Calculations on Ir on Si's site in ZrSiO4 in I41/amd with r2SCAN yield a QTAIM charge of the Ir atom with the defect in the +3 charge state of 2.31 e, a QTAIM charge of the Ir atom with the defect in the +2 charge state of 2.14 e, a QTAIM charge of the Ir atom with the defect in the +1 charge state of 1.88 e, a QTAIM charge of the Ir atom with the defect in the 0 charge state of 1.65 e, a QTAIM charge of the Ir atom with the defect in the -2 charge state of 1.01 e and a QTAIM charge of the Ir atom with the defect in the -4 charge state of 0.29 e.